Computed values

Q: What does DFT (PBEsol) give for ordered Mo₁.₅W₀.₅N (Pmm2, #25) (uniaxial strain ε = -1% along [001])?
A: The frequency of the lowest Γ-point optical mode (negative values denote imaginary frequencies) is 134.2 cm^-1.